Within PBE0-D3(BJ)/SMD//B3LYP-D4 with no outer waters, the aqueous conversion of [Cd(C3H4N2)(OH)(H2O)4]⁺ (octahedral, singlet, ligand bound by 1 ring N, protonated at ring N) to [Cd(C3H4N2)(OH)(H2O)3]⁺ (trigonal bipyramidal, singlet, ligand bound by 1 ring N, protonated at ring N) (balanced by liquid water; ligand, in any protonation state: imidazole) (remark: not checked against measurements) is found to have a ΔG° at 25 °C of -6.7 kJ/mol. the aqueous conversion of [TaO(OH)3(H2O)2] (distorted octahedral, singlet) to [Ta(OH)5] (trigonal bipyramidal, singlet) (balanced by liquid water) was studied in LC-ωPBE-D3(BJ)/SMD//B3LYP-D4 with no outer waters (remark: not checked against measurements), where its ΔG° at 25 °C equals -0.5 kJ/mol. the aqueous conversion of [In(C4H4O6)(OH)(H2O)2] (distorted octahedral, singlet, ligand bound by 1 alcohol OH and 2 carboxyl O, protonated at alcohol O and coordinated alcohol O) to [In(C4H4O6)(OH)(H2O)4] (octahedral, singlet, ligand bound by 1 carboxyl O, protonated at alcohol O ×2) (balanced by liquid water; ligand, in any protonation state: L-tartrate) was studied in r²SCAN-D4/SMD//B3LYP-D4 with no outer waters (remark: not checked against measurements), where its ΔG° at 25 °C equals -4.4 kJ/mol. Within LC-ωPBE-D3(BJ)/SMD//B3LYP-D4 with no outer waters, the aqueous conversion of [Ga(NO3)(OH)(H2O)4]⁺ (octahedral, singlet, ligand bound by 1 O) to [Ga(NO3)(OH)(H2O)3]⁺ (octahedral, singlet, ligand bound by 2 O) (balanced by liquid water; ligand, in any protonation state: nitrate) (remark: not checked against measurements) is found to have a ΔG° at 25 °C of -1.5 kJ/mol. the aqueous conversion of [AsO2(H3SiO4)(OH)]⁻ (tetrahedral, singlet, ligand bound by 1 O, protonated at O ×3) to [As(H3SiO4)(OH)5]⁻ (octahedral, singlet, ligand bound by 1 O, protonated at O ×3) (balanced by liquid water; ligand, in any protonation state: silicate) was studied in LC-ωPBE-D3(BJ)/SMD//B3LYP-D4 with no outer waters (remark: not checked against measurements), where its ΔG° at 25 °C equals 42.3 kJ/mol. the aqueous conversion of [VO2(C2O4)(H2O)]⁻ (trigonal bipyramidal, singlet, ligand bound by 2 carboxyl O) to [VO(C2O4)(OH)2(H2O)]⁻ (octahedral, singlet, ligand bound by 2 carboxyl O) (balanced by liquid water; ligand, in any protonation state: oxalate) was studied in ωB97M-V/SMD//B3LYP-D4 with 12 explicit outer waters and a learned potential's vibrations (remark: not checked against measurements; unsure by about 10 kJ/mol), where its ΔG° at 25 °C equals 19.0 kJ/mol. the aqueous conversion of [CeF2(H2O)6]²⁺ (dodecahedral, singlet) to [CeF2(H2O)7]²⁺ (tricapped trigonal prismatic, singlet) (balancing H2O in the liquid state) was studied in PBE0-D3(BJ)/SMD//B3LYP-D4 with no outer waters (remark: not checked against measurements), where its ΔG° at 25 °C equals 25.8 kJ/mol. Within r²SCAN-D4/SMD//B3LYP-D4 with no outer waters, the aqueous conversion of [Sb(C2H6O7P2)(OH)(H2O)] (seesaw, singlet, ligand bound by 2 phosphoryl O, protonated at alcohol O and phosphoryl O ×2) to [Sb(C2H5O7P2)(H2O)2] (square pyramidal, singlet, ligand bound by 1 alcohol O and 2 phosphoryl O, protonated at phosphoryl O ×2) (balanced by liquid water; ligand, in any protonation state: 1-hydroxyethane-1,1-diphosphonate) (remark: not checked against measurements) is found to have a ΔG° at 25 °C of 9.8 kJ/mol. the aqueous conversion of [Cu(NH3)3(H2O)]⁺ (tetrahedral, singlet) to [Cu(NH3)3]⁺ (trigonal planar, singlet) (balanced by liquid water) was studied in ωB97M-V/SMD//B3LYP-D4 with 12 explicit outer waters and a learned potential's vibrations (remark: not checked against measurements; unsure by about 10 kJ/mol), where its ΔG° at 25 °C equals 16.0 kJ/mol. Within ωB97M-V/SMD//B3LYP-D4 with no outer waters, the aqueous conversion of [TiO(CHO2)(OH)(H2O)3] (distorted octahedral, singlet, ligand bound by 1 carboxyl O) to [TiO(CHO2)(OH)(H2O)2] (square pyramidal, singlet, ligand bound by 1 carboxyl O) (balanced by liquid water; ligand, in any protonation state: formate) (remark: not checked against measurements) is found to have a ΔG° at 25 °C of 0.3 kJ/mol. Within PBE0-D3(BJ)/SMD//B3LYP-D4 with no outer waters, the conversion of singlet distorted octahedral [MoO2F2(H2O)2] to singlet trigonal bipyramidal [MoO2F2(H2O)] in aqueous solution (balancing H2O in the liquid state) (remark: not checked against measurements) is found to have a ΔG° at 25 °C of 10.2 kJ/mol. Within LC-ωPBE-D3(BJ)/SMD//B3LYP-D4 with no outer waters, the aqueous conversion of [CuI(H2O)4]⁺ (square pyramidal, doublet) to [CuI(H2O)3]⁺ (square planar, doublet) (balanced by liquid water) (remark: not checked against measurements) is found to have a ΔG° at 25 °C of 11.4 kJ/mol. the aqueous conversion of [Pb(H3SiO4)(H2O)3]⁺ (distorted seesaw, singlet, ligand bound by 1 O, protonated at O ×3) to [Pb(H3SiO4)(H2O)2]⁺ (trigonal pyramidal, singlet, ligand bound by 1 O, protonated at O ×3) (balanced by liquid water; ligand, in any protonation state: silicate) was studied in PBE0-D3(BJ)/SMD//B3LYP-D4 with no outer waters (remark: not checked against measurements), where its ΔG° at 25 °C equals -4.7 kJ/mol. the aqueous conversion of [Fe(C2H8N2)2(H2O)2]³⁺ (octahedral, doublet, ligand bound by 4 amine N) to [Fe(C2H8N2)(C2H9N2)(OH)(H2O)2]³⁺ (octahedral, sextet, ligand bound by 3 amine N, protonated at amine N) (balanced by liquid water; ligand, in any protonation state: ethylenediamine) was studied in LC-ωPBE-D3(BJ)/SMD//B3LYP-D4 with no outer waters (remark: not checked against measurements), where its ΔG° at 25 °C equals 12.6 kJ/mol. the aqueous conversion of [NbOF4(H2O)]⁻ (distorted octahedral, singlet) to [NbOF4]⁻ (square pyramidal, singlet) (balancing H2O in the liquid state) was studied in ωB97M-V/SMD//B3LYP-D4 with no outer waters (remark: not checked against measurements), where its ΔG° at 25 °C equals 9.7 kJ/mol. Within ωB97M-V/SMD//B3LYP-D4 with no outer waters, the aqueous conversion of [In(C6H5N3)(H2O)5]³⁺ (octahedral, singlet, ligand bound by 1 ring N, protonated at ring N) to [In(C6H5N3)(H2O)6]³⁺ (pentagonal bipyramidal, singlet, ligand bound by 1 ring N, protonated at ring N) (balanced by liquid water; ligand, in any protonation state: benzotriazole) (remark: not checked against measurements) is found to have a ΔG° at 25 °C of 17.1 kJ/mol. Within LC-ωPBE-D3(BJ)/SMD//B3LYP-D4 with no outer waters, the aqueous conversion of [Cu(C3H4N2)(OH)(H2O)3]⁺ (square pyramidal, doublet, ligand bound by 1 ring N, protonated at ring N) to [Cu(C3H4N2)(OH)(H2O)2]⁺ (square planar, doublet, ligand bound by 1 ring N, protonated at ring N) (balanced by liquid water; ligand, in any protonation state: imidazole) (remark: not checked against measurements) is found to have a ΔG° at 25 °C of -2.9 kJ/mol. Within LC-ωPBE-D3(BJ)/SMD//B3LYP-D4 with no outer waters, the aqueous conversion of [Nb(SO4)(OH)3(H2O)2] (distorted octahedral, singlet, ligand bound by 1 sulfuryl O) to [NbO(SO4)(OH)(H2O)3] (pentagonal bipyramidal, singlet, ligand bound by 2 sulfuryl O) (balanced by liquid water; ligand, in any protonation state: sulfate) (remark: not checked against measurements) is found to have a ΔG° at 25 °C of -2.2 kJ/mol. the aqueous conversion of [La(C2H6O7P2)(H2O)6]⁺ (square antiprismatic, singlet, ligand bound by 2 phosphoryl O, protonated at alcohol O and phosphoryl O ×2) to [La(C2H6O7P2)(H2O)7]⁺ (capped square antiprismatic, singlet, ligand bound by 2 phosphoryl O, protonated at alcohol O and phosphoryl O ×2) (balanced by liquid water; ligand, in any protonation state: 1-hydroxyethane-1,1-diphosphonate) was studied in PBE0-D3(BJ)/SMD//B3LYP-D4 with no outer waters (remark: not checked against measurements), where its ΔG° at 25 °C equals 4.1 kJ/mol. Within LC-ωPBE-D3(BJ)/SMD//B3LYP-D4 with no outer waters, the aqueous conversion of [Sn(C2H6O7P2)(H2O)3] (roughly square pyramidal, singlet, ligand bound by 2 phosphoryl O, protonated at alcohol O and phosphoryl O ×2) to [Sn(C2H6O7P2)(H2O)] (seesaw, singlet, ligand bound by 1 alcohol OH and 2 phosphoryl O, protonated at coordinated alcohol O and phosphoryl O ×2) (balanced by liquid water; ligand, in any protonation state: 1-hydroxyethane-1,1-diphosphonate) (remark: not checked against measurements) is found to have a ΔG° at 25 °C of -14.6 kJ/mol. the aqueous conversion of [In(C2HO4)(H2O)6]²⁺ (capped trigonal prismatic, singlet, ligand bound by 1 carboxyl O, protonated at carboxyl O) to [In(C2HO4)(H2O)5]²⁺ (octahedral, singlet, ligand bound by 1 carboxyl O, protonated at carboxyl O) (balanced by liquid water; ligand, in any protonation state: oxalate) was studied in ωB97M-V/SMD//B3LYP-D4 with 12 explicit outer waters and a learned potential's vibrations (remark: not checked against measurements; unsure by about 10 kJ/mol), where its ΔG° at 25 °C equals 2.0 kJ/mol. the aqueous conversion of [In(C5HF6O2)(H2O)4]²⁺ (octahedral, singlet, ligand bound by 2 carbonyl O) to [In(C5HF6O2)(H2O)5]²⁺ (pentagonal bipyramidal, singlet, ligand bound by 2 carbonyl O) (balanced by liquid water; ligand, in any protonation state: hexafluoroacetylacetonate) was studied in LC-ωPBE-D3(BJ)/SMD//B3LYP-D4 with no outer waters (remark: not checked against measurements), where its ΔG° at 25 °C equals 19.9 kJ/mol. Within r²SCAN-D4/SMD//B3LYP-D4 with no outer waters, the aqueous conversion of [Nb(C4H4O6)(OH)3(H2O)] (distorted octahedral, singlet, ligand bound by 1 alcohol O and 1 carboxyl O, protonated at alcohol O and carboxyl O) to [NbO(C4H5O6)(OH)2(H2O)] (octahedral, singlet, ligand bound by 1 alcohol O and 1 carboxyl O, protonated at alcohol O and carboxyl O ×2) (balanced by liquid water; ligand, in any protonation state: L-tartrate) (remark: not checked against measurements) is found to have a ΔG° at 25 °C of 23.2 kJ/mol. Within LC-ωPBE-D3(BJ)/SMD//B3LYP-D4 with no outer waters, the aqueous conversion of [WO2(C6H5O)(OH)(H2O)2] (distorted octahedral, singlet, ligand bound by 1 phenolic O) to [WO2(C6H5O)(OH)(H2O)] (trigonal bipyramidal, singlet, ligand bound by 1 phenolic O) (balanced by liquid water; ligand, in any protonation state: phenolate) (remark: not checked against measurements) is found to have a ΔG° at 25 °C of 2.6 kJ/mol.